Simulation summary

Task: estimate the r2SCAN+rVV10 result for Mg2SbAsTe4Br2 (Cm) (remark: doubtful: it includes the strain energy of another functional's geometry).
Answer: formation energy per atom -0.7 eV atom⁻¹

Q: What does MS-B86bl give for Zr3TaSe7Te (Cm) (remark: doubtful: it includes the strain energy of another functional's geometry)?
A: The formation energy per atom is -1.1 eV atom⁻¹.

Task: estimate the r2SCAN result for V2RuIrRh8 (C2/m).
Answer: formation energy per atom -0.3 eV atom⁻¹

Q: What does PBEsol give for Lu4S5O3 (Cm)?
A: The formation energy per atom is -2.1 eV atom⁻¹.

Q: What does PET-OMAD-S (machine-learned potential) give for Ba4PtP (C2/c)?
A: The formation energy per atom is -0.6 eV atom⁻¹.

Q: What does PET-OMat-S+D3(BJ) (machine-learned potential) give for Bi6Se2S4Te3 (Cm)?
A: The formation energy per atom is -0.3 eV atom⁻¹.

Q: What does r2SCAN give for BeAg2SnS4 (I-4)?
A: The formation energy per atom is -0.6 eV atom⁻¹.

Q: What does LDA give for Hg2GePbP4 (I-4)?
A: The formation energy per atom is 0.1 eV atom⁻¹.

Q: What does SCAN+rVV10 give for YTi2Ga2 (I4/mmm) (remark: doubtful: it includes the strain energy of another functional's geometry)?
A: The formation energy per atom is -0.6 eV atom⁻¹.

Task: estimate the r2SCAN+rVV10 result for PtAu3 (P4/mmm) (remark: doubtful: it includes the strain energy of another functional's geometry).
Answer: formation energy per atom 0.0 eV atom⁻¹

Q: What does PBEsol give for Cu8Se (I4/mmm)?
A: The formation energy per atom is 0.0 eV atom⁻¹.

Task: estimate the r2SCAN+D3(BJ) result for a two-dimensional crystal of CrTe2I (C2/m) (1 layer).
Answer: formation energy per atom -0.4 eV atom⁻¹

Task: estimate the r2SCAN result for Cd2Zn3HgS5Te (P1).
Answer: formation energy per atom -0.7 eV atom⁻¹

Q: What does PBEsol give for Fr2ScAgCl6 (Fm-3m)?
A: The formation energy per atom is -1.8 eV atom⁻¹.

Q: What does vdW-DF-cx give for ScBiSe3 (R3m) (remark: doubtful: it includes the strain energy of another functional's geometry)?
A: The formation energy per atom is -1.0 eV atom⁻¹.

Q: What does PBEsol give for In6AlGaSb8 (Amm2)?
A: The formation energy per atom is -0.1 eV atom⁻¹.

When NaAlH4 (I41/a) is measured, the formation enthalpy is -115.5 kJ/mol (298 K).
Q: What does PET-OMAD-S (machine-learned potential) give for tetragonal NaAlH4?
A: The formation energy per atom is -0.1 eV atom⁻¹.

Task: estimate the HSE06 result for SrMg5O6 (C2/m).
Answer: formation energy per atom -2.7 eV atom⁻¹

Task: estimate the PBEsol result for HfSc3Ge4Sb4 (I4mm).
Answer: formation energy per atom -0.6 eV atom⁻¹

Q: What does r2SCAN give for Zr2GaC (R-3m)?
A: The formation energy per atom is -0.9 eV atom⁻¹.

Q: What does HSE06 give for WMoCr (P3m1) (remark: doubtful: it includes the strain energy of another functional's geometry)?
A: The formation energy per atom is 0.4 eV atom⁻¹.

Task: estimate the optPBE-vdW result for Cu3ScIn2O6 (C2/m).
Answer: formation energy per atom -1.7 eV atom⁻¹

Task: estimate the r2SCAN result for MoPtPdNi (P4mm).
Answer: formation energy per atom -0.1 eV atom⁻¹

Q: What does PBEsol give for In4GaAs2Sb3 (I-4m2)?
A: The formation energy per atom is -0.1 eV atom⁻¹.

Task: estimate the r2SCAN result for In2Al6AsPSb6 (Cm).
Answer: formation energy per atom -0.3 eV atom⁻¹

Q: What does HSE06 give for Ti2TaBi (P4/mmm) (remark: doubtful: it includes the strain energy of another functional's geometry)?
A: The formation energy per atom is -0.1 eV atom⁻¹.

Task: estimate the LDA result for AlNbO4 (C2/c) (remark: doubtful: it includes the strain energy of another functional's geometry).
Answer: formation energy per atom -3.2 eV atom⁻¹

Q: What does PET-OMat-S (machine-learned potential) give for Hf3Zr2Ti2N7 (C2/m)?
A: The formation energy per atom is -1.8 eV atom⁻¹.

Q: What does r2SCAN+SOC give for VPd6Cu5 (Cmmm) (remark: doubtful: it includes the strain energy of another functional's geometry)?
A: The formation energy per atom is -0.2 eV atom⁻¹.

Task: estimate the r2SCAN result for Au4In2SnSb (Pmm2).
Answer: formation energy per atom -0.1 eV atom⁻¹

Q: What does r2SCAN give for Ta4FePt (P4/mcc)?
A: The formation energy per atom is -0.2 eV atom⁻¹.

Q: What does HSE06 give for Sr2RuH6 (Fm-3m)?
A: The formation energy per atom is -0.7 eV atom⁻¹.